Task: estimate the r2SCAN result for an O atom (bonded to 3 In and 1 Zn; 3.87 Å from the defect) at interstitial H (charge -1; as a hydroxyl; nearest metals Zn at 2.6 Å, In at 2.6 Å, In at 2.9 Å, In at 2.9 Å and In at 3.0 Å) in amorphous phase of In-Ga-Zn-O with 2:1:2 cation stoichiometry (remark: such values missed their lab check; a learned potential made the glass; it may ionize in a larger cell; metals trap two of the electrons, and in HSE06 such forms are almost never as stable as charge +1).
Answer: ¹⁷O NMR quadrupolar coupling parameter C_Q 3.78 MHz and asymmetry parameter η of the electric field gradient tensor 0.06

Q: What does PBEsol give for wurtzite GaN with Li on 4.17% of the cation sites and Ta on 4.17% of the cation sites (stress-free, one quasi-random Ga44Li2Ta2N48 cell, single domain) (remark: the same calculation in r2SCAN+rVV10 missed its lab check)?
A: The piezoelectric strain constant d33 is 3.4 pm/V, the piezoelectric strain constant d31 is -1.6 pm/V, the piezoelectric strain constant d15 is -3.2 pm/V and the film piezoelectric modulus d33,f under substrate clamping, along c is 2.47 pm/V.

Q: What does r2SCAN molecular dynamics give for one impact of a neutral 25 eV Ar atom on fluorinated monoclinic HfO2(-111), with 18.3 F per nm², after adding 6.1 HF per nm² (incident along the normal, on a line that passes 1.12 Å from H 2.2 Å below the top and 0.58 Å from O 2.9 Å below the top, slab at 0 K) (remark: the total energy wasn't well conserved; one trajectory, not a mean)?
A: The energy of the most energetic O recoil in the target is 12.07 eV, the energy of the most energetic Hf recoil in the target is 1.66 eV, the energy of the most energetic F recoil in the target is 0.98 eV and the energy of the most energetic H recoil in the target is 1.65 eV.

Q: What does LAK on r2SCAN geometries give for a Ga atom (bonded to 4 O; 3.13 Å from the defect) at interstitial H (charge -1; as H on metal; nearest metals Zn at 1.6 Å, Zn at 1.7 Å, Ga at 3.0 Å, Ga at 3.1 Å and Zn at 3.6 Å) in amorphous phase of In-Ga-Zn-O with 1:1:4 cation stoichiometry (remark: such values missed their lab check; a learned potential made the glass; usually not the lowest form at this charge)?
A: The ⁷¹Ga quadrupolar coupling constant C_Q is 15.7 MHz.

Q: What does ωB97X-D3(BJ) give for gaseous LaCl2(OSiMe3)⁺ (doublet, cation of: dichloro(trimethylsiloxo)lanthanum)?
A: The zero-point vibrational energy is 3.136 eV.

Q: What does r2SCAN give for an O atom (bonded to 1 In and 3 Zn; 2.99 Å from the defect) at an O vacancy (charge +2; the missing O was bonded to 2 In and 2 Zn; nearest metals Zn at 2.2 Å, In at 2.5 Å, Zn at 2.6 Å, In at 2.6 Å and Zn at 3.3 Å) in amorphous oxide of In and Zn in the atomic ratio 1:2 (remark: not checked against measurements; a learned potential made the glass; without the cell's charged background, about 0.2 eV higher per unit of positive charge; with the core hole its sign may differ)?
A: The initial-state O 1s core-level shift (CLS) from the mean O binding energy in the defect-free film is 0.26 eV and the initial-state contribution to the O 1s binding energy shift, referenced to the same atom with no defect present is 0.25 eV.

Q: What does r2SCAN-D4/SMD//B3LYP-D4 give for the wet-etch step in which HCl in water breaks the Sc-N bond of the ScN cluster model Sc(OH)₂(H₂O)-NHSc(OH)₂(H₂O) (3 further explicit waters, etchant at 1 mol/L, its parts already together, a path on which the metal first binds the new group) (remark: this method missed its lab check; the metal has fewer neighbors than in many solids, so may react far more easily than its film; the metal may hold too few waters; ωB97M-V's barriers on metals are below measured ones; forms with a further bridge, which can be much lower, were left out)?
A: The log10 of the per-bond transition state theory rate in s⁻¹ at 25 °C with 1 M preformed etchant complex is 4.2.

Q: What does transition-state theory on PBEsol with r2SCAN+rVV10's prefactor give for single-atom Pd on monolayer h-BN (remark: the same calculation in r2SCAN+rVV10 missed its lab check on barriers)?
A: The rate constant k_hop(25 °C) per path, easiest direction is 1.8e+08 s⁻¹, the rate constant k_hop(100 °C) per path, easiest direction is 1.1e+09 s⁻¹, the rate constant k_hop(250 °C) per path, easiest direction is 8.5e+09 s⁻¹ and the rate constant k_hop(400 °C) per path, easiest direction is 2.7e+10 s⁻¹.

Task: estimate the r2SCAN+rVV10 result for the band of the Si-O stretch of O bonded to Hf and Si (mixed with the bend of OH bonded to Hf and Si; one mode per cell) at the reacting site after the step O-H* + HfCl4 → O-HfCl3* + HCl on α-quartz SiO₂(101̄0) with 7.6 vicinal silanols per nm² (1.3 nm² cell) (remark: such values missed their lab check in r2SCAN+rVV10; the product may have lower forms).
Answer: harmonic frequency ω 1058 cm⁻¹

Q: What does r2SCAN give for a Zn atom (bonded to 4 O; 3.87 Å from the defect) at interstitial H (charge +1; as a hydroxyl; nearest metals In at 2.7 Å, In at 2.8 Å, Zn at 2.9 Å, Zn at 2.9 Å and Ga at 3.1 Å) in amorphous phase of In-Ga-Zn-O with 1:1:2 cation stoichiometry (remark: not checked against measurements; a learned potential made the glass; without the cell's charged background, about 0.2 eV higher per unit of positive charge; with the core hole its sign may differ)?
A: The initial-state Zn 1s core-level shift (CLS) from the mean Zn binding energy in the defect-free film is 0.08 eV and the initial-state contribution to the Zn 1s binding energy shift, referenced to the same atom with no defect present is -0.02 eV.

Task: estimate the RPBE//rev-vdW-DF2 result for the reaction Mo(CH2CHCH2)Cp(CO)2* → Mo(CH2CHCH2)(CO)2* + (Cp)* on Mo(321) precovered with 6.6 CO per nm² (1.67 nm² cell) (remark: the barrier may be far too high, as the path may not begin at the reactant's lowest pose; the path may rise further; any barrier to entering the layer is left out; only an estimate, as no saddle converged).
Answer: E_TS relative to the gas-phase reactant 2.59 eV

Task: estimate the PBEsol result for a cluster of 6 Re atoms on the bare ZrN(100) surface (unreacted with the surface) (remark: the same calculation in r2SCAN+rVV10 missed its lab check; the flat form isn't level).
Answer: heaped or upright form energy, taken relative to the flat-lying form -0.85 eV

Q: What does PBE0-D3(BJ)//ωB97X-D3(BJ) give for gaseous GaMe2(hmds) (name: (bis(trimethylsilyl)amido)dimethylgallium) (remark: not checked against measurements)?
A: The adiabatic ionization energy is 7.43 eV, the electron affinity E(optimized neutral) − E(optimized anion) is 0.18 eV and the anion vertical detachment energy is 1.34 eV.

Task: estimate the r2SCAN result for an In atom (bonded to 6 O; 3.91 Å from the defect) at an O vacancy holding one H (charge -1; as H on metal; the missing O was bonded to 2 In, 1 Ga and 1 Zn; nearest metals In at 1.7 Å, Ga at 1.8 Å, Zn at 2.3 Å, In at 2.5 Å and Zn at 3.8 Å) in amorphous phase of In-Ga-Zn-O with 4:1:1 cation stoichiometry (remark: such values missed their lab check, which had only other elements; a learned potential made the glass; metals trap two of the electrons, and in HSE06 such forms are almost never as stable as charge +1).
Answer: ¹¹⁵In quadrupolar coupling constant C_Q -92 MHz and asymmetry parameter η of the electric field gradient tensor 0.82

Q: What does PBEsol give for one Ti adatom on strained Rh(111) (ε_xx = ε_yy = +3%)?
A: The shortest interatomic distance to Rh at the top of the lowest hopping barrier is 2.19 Å, the height above the topmost atom of the clean surface at the saddle point of the lowest-barrier hop is 1.57 Å, the q_Bader at the saddle point of the easiest hop is 1.13 e and the abs(μ_spin) on the adatom (Hirshfeld, easiest-hop saddle) is 0.00 μB.

Task: estimate the r2SCAN+rVV10//rev-vdW-DF2 result for solid Zr(C11H19O2)4 (C11H19O2 has SMILES CC(C)C(=O)C=C([O-])CC(C)(C)C) (molecular crystal, space group C2/c, 2 formula units per primitive cell, hypothetical packing copied from the Hf analogue) (remark: the same calculation in rev-vdW-DF2 missed its lab check on differences between like compounds).
Answer: electronic energy change on sublimation (no vibrational terms) 206.4 kJ mol⁻¹ and heat of sublimation at 298 K 204.4 kJ mol⁻¹